Within LAK, a stack of monoclinic HfO2(010) between TiN(001) electrodes with 3.7 more O per nm² (interface #2) (remark: one small model of the interface; the same calculation in HSE06 failed its lab check on electron barriers) is found to have an E$_{F}$ − E$_{VBM}$ of the oxide of 2.99 eV. a stack of monoclinic HfO2(001) between TaN(001) electrodes (interface 1) was studied in r2SCAN (remark: one small model of the interface; the same calculation in HSE06 failed its lab check on electron barriers), where its E$_{F}$ − E$_{VBM}$ of the oxide equals 3.93 eV. a stack of amorphous HfO2 and amorphous SiO2 between TiN(001) electrodes with 1.7 more O per nm² (interface 2 (with the amorphous SiO2)) was studied in LAK (remark: one small model of the interface; the same calculation in HSE06 failed its lab check on electron barriers), where its E$_{F}$ − E$_{VBM}$ of the oxide equals 3.68 eV. Within HSE06, an O-enriched TiN(001)/a-ZrO$_{2}$/TiN(001) stack (+5.2 O/nm²) (interface #1) (remark: one small model of the interface; this method failed its lab check on electron barriers) is found to have an E$_{F}$ − E$_{VBM}$ of the oxide of 2.93 eV.